Simulation summary

Bi2Cl2I3Br [P1]
functional: HSE06+D3(BJ)
calculated band gap: 2.97 eV

WNi$_{4}$Al$_{3}$ [I4/mmm, #139]
functional: RPA@r2SCAN
formation energy: -0.34 eV per atom

Hf$_{2}$TiSnC$_{4}$ [P3m1, #156]
functional: PET-MAD-S 1.6 (machine-learned potential)
bulk modulus: 141 GPa

ScNb$_{5}$ [Cmmm, #65]
functional: HSE
density of states within about 0.2 eV of the Fermi level: 1.166 states/eV per atom